First-principles data

According to r2SCAN with spin–orbit coupling, triclinic C4H10I3NZr (No. 2) has an energy separation of the spin-split valence bands of 0.00 meV, a valence-band linear Rashba/Dresselhaus spin-splitting coefficient of 0.00 eV Å, a conduction band spin-splitting energy of 0.00 meV and a conduction-band spin-splitting coefficient α of 0.00 eV Å.
According to r2SCAN with spin–orbit coupling, monoclinic Al2Cl8Hg (No. 15) has an energy separation of the spin-split valence bands of 0.00 meV, a valence-band linear Rashba/Dresselhaus spin-splitting coefficient of 0.00 eV Å, a conduction band spin-splitting energy of 0.00 meV and a conduction-band spin-splitting coefficient α of 0.00 eV Å.
According to r2SCAN with spin–orbit coupling, K2RhAgH6 (P-3m1) has an energy separation of the spin-split valence bands of 0.00 meV, a valence-band linear Rashba/Dresselhaus spin-splitting coefficient of 0.00 eV Å, a conduction band spin-splitting energy of 0.00 meV and a conduction-band spin-splitting coefficient α of 0.00 eV Å.
According to r2SCAN with spin–orbit coupling, triclinic C11H9BrN2O2 (No. 2) has an energy separation of the spin-split valence bands of 0.00 meV, a valence-band linear Rashba/Dresselhaus spin-splitting coefficient of 0.00 eV Å, a conduction band spin-splitting energy of 0.00 meV and a conduction-band spin-splitting coefficient α of 0.00 eV Å.
At the r2SCAN with spin–orbit coupling level, monoclinic AlCsP2S4Se3 (No. 5) shows an energy separation of the spin-split valence bands of 5 meV, a valence-band linear Rashba/Dresselhaus spin-splitting coefficient of 0.16 eV Å, a conduction band spin-splitting energy of 5 meV and a conduction-band spin-splitting coefficient α of 0.26 eV Å.
At the r2SCAN with spin–orbit coupling level, GaAlBr4 (Pnna) shows an energy separation of the spin-split valence bands of 0.00 meV, a valence-band linear Rashba/Dresselhaus spin-splitting coefficient of 0.00 eV Å, a conduction band spin-splitting energy of 0.00 meV and a conduction-band spin-splitting coefficient α of 0.00 eV Å.
According to r2SCAN with spin–orbit coupling, monoclinic Ba4I4Sn (No. 12) has an energy separation of the spin-split valence bands of 0.00 meV, a valence-band linear Rashba/Dresselhaus spin-splitting coefficient of 0.00 eV Å, a conduction band spin-splitting energy of 0.00 meV and a conduction-band spin-splitting coefficient α of 0.00 eV Å.
According to r2SCAN with spin–orbit coupling, orthorhombic Ba4CN4 (No. 62) has an energy separation of the spin-split valence bands of 0.00 meV, a valence-band linear Rashba/Dresselhaus spin-splitting coefficient of 0.00 eV Å, a conduction band spin-splitting energy of 0.00 meV and a conduction-band spin-splitting coefficient α of 0.00 eV Å.
According to r2SCAN with spin–orbit coupling, monoclinic NbO20Ta3V4 (No. 6) has an energy separation of the spin-split valence bands of 0.00 meV and a conduction band spin-splitting energy of 0.00 meV.
According to r2SCAN with spin–orbit coupling, monoclinic C16H19NO4 (No. 4) has an energy separation of the spin-split valence bands of 0.00 meV and a conduction band spin-splitting energy of 0.00 meV.
According to r2SCAN with spin–orbit coupling, monoclinic Cl3H2Rb (No. 15) has an energy separation of the spin-split valence bands of 0.00 meV, a valence-band linear Rashba/Dresselhaus spin-splitting coefficient of 0.00 eV Å, a conduction band spin-splitting energy of 0.00 meV and a conduction-band spin-splitting coefficient α of 0.00 eV Å.
According to r2SCAN with spin–orbit coupling, rhombohedral ILi2O6Tl (No. 146) has an energy separation of the spin-split valence bands of 9 meV, a valence-band linear Rashba/Dresselhaus spin-splitting coefficient of 0.05 eV Å and a conduction band spin-splitting energy of 0.00 meV.
At the r2SCAN with spin–orbit coupling level, orthorhombic BrTeY (No. 59) shows an energy separation of the spin-split valence bands of 0.00 meV, a valence-band linear Rashba/Dresselhaus spin-splitting coefficient of 0.00 eV Å, a conduction band spin-splitting energy of 0.00 meV and a conduction-band spin-splitting coefficient α of 0.00 eV Å.
At the r2SCAN with spin–orbit coupling level, tetragonal CaWO4 (calcium wolframate) (No. 141) shows an energy separation of the spin-split valence bands of 0.00 meV, a valence-band linear Rashba/Dresselhaus spin-splitting coefficient of 0.00 eV Å, a conduction band spin-splitting energy of 0.00 meV and a conduction-band spin-splitting coefficient α of 0.00 eV Å.
According to r2SCAN with spin–orbit coupling, cubic Sr3P2 (tristrontium diphosphide) (No. 206) has an energy separation of the spin-split valence bands of 0.00 meV, a valence-band linear Rashba/Dresselhaus spin-splitting coefficient of 0.00 eV Å, a conduction band spin-splitting energy of 0.00 meV and a conduction-band spin-splitting coefficient α of 0.00 eV Å.
At the r2SCAN with spin–orbit coupling level, orthorhombic BaKPSe4 (No. 62) shows an energy separation of the spin-split valence bands of 0.00 meV, a valence-band linear Rashba/Dresselhaus spin-splitting coefficient of 0.00 eV Å, a conduction band spin-splitting energy of 0.00 meV and a conduction-band spin-splitting coefficient α of 0.00 eV Å.
At the r2SCAN with spin–orbit coupling level, monoclinic Pb2Rb2SeTe2 (No. 12) shows an energy separation of the spin-split valence bands of 0.00 meV, a valence-band linear Rashba/Dresselhaus spin-splitting coefficient of 0.00 eV Å, a conduction band spin-splitting energy of 0.00 meV and a conduction-band spin-splitting coefficient α of 0.00 eV Å.
According to r2SCAN with spin–orbit coupling, KNa2TlF6 (R3) has an energy separation of the spin-split valence bands of 2 meV and a conduction band spin-splitting energy of 0.00 meV.
According to r2SCAN with spin–orbit coupling, orthorhombic Cl5FrTl4 (No. 71) has an energy separation of the spin-split valence bands of 0.00 meV, a valence-band linear Rashba/Dresselhaus spin-splitting coefficient of 0.00 eV Å, a conduction band spin-splitting energy of 0.00 meV and a conduction-band spin-splitting coefficient α of 0.00 eV Å.
According to r2SCAN with spin–orbit coupling, rhombohedral ZnGa2S4 (zinc gallium sulfide) (No. 166) has an energy separation of the spin-split valence bands of 0.00 meV, a valence-band linear Rashba/Dresselhaus spin-splitting coefficient of 0.00 eV Å, a conduction band spin-splitting energy of 0.00 meV and a conduction-band spin-splitting coefficient α of 0.00 eV Å.
According to r2SCAN with spin–orbit coupling, orthorhombic AgLiSe (No. 70) has an energy separation of the spin-split valence bands of 0.00 meV, a valence-band linear Rashba/Dresselhaus spin-splitting coefficient of 0.00 eV Å, a conduction band spin-splitting energy of 0.00 meV and a conduction-band spin-splitting coefficient α of 0.00 eV Å.
At the r2SCAN with spin–orbit coupling level, monoclinic K2Mg2O6Te (No. 12) shows an energy separation of the spin-split valence bands of 0.00 meV, a valence-band linear Rashba/Dresselhaus spin-splitting coefficient of 0.00 eV Å, a conduction band spin-splitting energy of 0.00 meV and a conduction-band spin-splitting coefficient α of 0.00 eV Å.
According to r2SCAN with spin–orbit coupling, Cs3H2Br (P-3m1) has an energy separation of the spin-split valence bands of 0.00 meV, a valence-band linear Rashba/Dresselhaus spin-splitting coefficient of 0.00 eV Å, a conduction band spin-splitting energy of 0.00 meV and a conduction-band spin-splitting coefficient α of 0.00 eV Å.
According to r2SCAN with spin–orbit coupling, trigonal Br6ITa3Te (No. 156) has an energy separation of the spin-split valence bands of 27 meV, a valence-band linear Rashba/Dresselhaus spin-splitting coefficient of 0.13 eV Å, a conduction band spin-splitting energy of 19 meV and a conduction-band spin-splitting coefficient α of 0.12 eV Å.